Simulation summary

With HSE06, we obtain for BiHg2BeF7 (space group P-1, #2) an electronic permittivity of 2.90, a lowest optical vibration at Γ of 25 cm⁻¹ and a highest vibration at Γ, with the longitudinal shift of 859 cm⁻¹. Calculations on K2TlInTe4 (space group I-42m, #121) with PBEsol yield an electronic permittivity of 10.08, a lowest optical vibration at Γ of 35 cm⁻¹, a highest vibration at Γ, with the longitudinal shift of 174 cm⁻¹, a mean Born charge of Tl of 3.20 e and a largest principal refractive index of 3.62. With r2SCAN, we obtain for RbLuS2 (space group R-3m, #166) an electronic permittivity of 4.53, a lowest optical vibration of 71 cm⁻¹ and a top vibration frequency of 295 cm⁻¹. With r2SCAN, we obtain for Hf2GeN2I4 (space group Pm, #6) an electronic permittivity of 5.91.